DFT results

Q: What does r²SCAN give for Ge-doped Σ9 (114)[1$\bar{1}$0] symmetric tilt grain boundary of fcc Rh (one solute atom per 1.23 nm²) (remark: not checked against measurements; the host has moments that may be an artifact; the fracture surfaces are metastable)?
A: The free-surface segregation energy from a substitutional site in bulk Rh (negative if bound) (solute at its most stable site on either fracture surface) is -1.45 eV.